Within rev-vdW-DF2, HI adsorbed on bare W(110) (coverage 0.88 per nm², intact) (remark: at best metastable, as a reacted form is lower in r2SCAN+rVV10) is found to have a shortest I-W bond length between adsorbate and surface of 2.83 Å.